{"compound": "Zr₄CN₃", "space_group": "P1̄", "system": "B substituting for C (B_C), on 1 of 4 sublattice sites", "method": "PBEsol", "DOS within ~0.4 eV of E_F [states/eV per atom]": 0.284}
{"compound": "AuTiZr₂", "space_group": "P4/mmm", "system": "neutral vacant Ti site (Va_Ti), supercell size: 32 atoms", "method": "HSE06", "DOS within ~0.4 eV of E_F [states/eV per atom]": 0.690}
{"compound": "Sn₃InAu₂", "space_group": "P6̄m2", "system": "Sb substituting for Sn (Sb_Sn) (site 4 of 4), on 1 of 18 sublattice sites", "method": "rMS-RPBEl", "DOS within ~0.4 eV of E_F [states/eV per atom]": 0.431}
{"compound": "FeSc₃C₃", "space_group": "Cmcm", "system": "neutral vacant Fe site (Va_Fe), supercell size: 28 atoms", "method": "PBEsol", "DOS within ~0.4 eV of E_F [states/eV per atom]": 0.551}
{"compound": "AuInSn", "space_group": "F-43m", "system": "Hg substituting for In, 1 in 8", "method": "HISS", "remark": "doubtful", "DOS within ~0.4 eV of E_F [states/eV per atom]": 0.256}
{"compound": "Nb₈Ti", "space_group": "I4/mmm", "system": "Ta substituting for Nb (Ta_Nb) (next to 6 Nb and 2 Ti), on 1 of 24 sublattice sites", "method": "PBEsol", "DOS within ~0.4 eV of E_F [states/eV per atom]": 1.449}
{"compound": "CaPdSi", "space_group": "P21/c", "system": "In substituting for Pd, 1 in 8", "method": "r2SCAN", "DOS within ~0.4 eV of E_F [states/eV per atom]": 0.346}
{"compound": "Mg₉Ca₂Ba", "space_group": "R3̄m", "system": "Ti substituting for Ca (Ti_Ca), 25% Ti doping", "method": "TASK", "DOS within ~0.4 eV of E_F [states/eV per atom]": 0.521, "spin polarization near E_F [%]": 6.03, "total magnetization of the cell [μB]": 3.742, "highest spin moment of any atom [μB]": 1.892}